H2Sb2ZrO6 (P-3m1, #164) was studied in rVV10 (remark: doubtful: it relaxed to a cell whose proportions differ from the given one's by over 8%), where its formation energy equals -1.4 eV/atom. Within r2SCAN, HfSi2GeO8 (Cmm2, #35) is found to have a volume of 9 Å³/atom. HfAu4 (I4/m, #87) (+0.5% [001] uniaxial strain) was studied in LDA (VWN), where its density of states within about 0.2 eV of the Fermi level equals 0.283 states/eV per atom. Co2NiMgN (P4/mmm, #123) was studied in PET-OMat-S (machine-learned potential), where its shear modulus (Hill average) equals 80.08 GPa, its Young's modulus (Hill average) equals 205.0 GPa, its elastic constant C11 equals 286.7 GPa, its elastic constant C12 equals 76.78 GPa, its elastic constant C13 equals 94.74 GPa and its elastic constant C33 equals 293.7 GPa. MgCd4S5 (R3m, #160) (-2.4% (11-20) biaxial strain) was studied in PBE0, where its calculated band gap equals 3.0 eV. K2ThPbSeS3 (Pm, #6) was studied in HSE06, where its calculated smallest direct gap equals 2.753 eV. Within TPSS, YScAuAg (P4mm, #99) is found to have a calculated band gap of 0.0 eV. Within HISS, SrRhFeB2 (I-4m2) is found to have a calculated band gap of 0.0 eV. Within r2SCAN, PbCd5Te2S4 (P1, #1) is found to have a mean electron effective mass of 0.25 m_e. SrAl2P2 (P63/mmc, #194) was studied in r2SCAN, where its bulk modulus equals 70 GPa. Within PET-OMat-S (machine-learned potential), CaCu4In (F-43m) (+1.5% uniaxial strain along [001]) is found to have an energy relative to the unstrained cell of 0.916 meV/atom and a uniaxial stress, positive in tension of 1.213 GPa. Sb2CrO2Se3 (I4/mmm, #139) was studied in HISS, where its net magnetic moment equals 0.3 μB/atom.